Calculated properties

When a neutral O vacancy in Nb38WO40 (space group P4) (O-rich) is calculated with r2SCAN, the defect formation energy is 0.48 eV.
We ran r2SCAN on a neutral Se vacancy in Chevrel-phase MgMo3Se4 (space group P-1) (Se-rich) and found that its defect formation energy is 3.31 eV.
We ran r2SCAN on a neutral nickel monovacancy in tetragonal GaHf₃Ni₄Sn₃Ta (space group P-42m) (Ni-rich limit) and found that its defect formation energy is 2.53 eV.
When a neutral oxygen monovacancy in triclinic ordered CsFeSn₀.₁₂₅Si₁.₈₇₅O₆ (space group P1) (O-rich limit) is calculated with r2SCAN+U, the defect formation energy is 2.84 eV.
We ran r2SCAN+rVV10 on a neutral O vacancy in Fe4C13O12S4 (space group P-1) (O-rich) and found that its defect formation energy is 5.60 eV.
When a neutral manganese monovacancy in triclinic ordered K₀.₅Li₀.₅CaMgMnVP₃O₁₂ (space group P1) (Mn-rich limit) is calculated with r2SCAN+U, the defect formation energy is 0.74 eV.
When a neutral nitrogen monovacancy in rhombohedral N₁₃Sc₉Ti₃ (space group R3) (N-rich limit) is calculated with r2SCAN, the defect formation energy is 2.73 eV.
When a neutral O vacancy in beta-MgMoO4 (space group C2/m) (O-rich) is calculated with r2SCANh, the defect formation energy is 4.65 eV.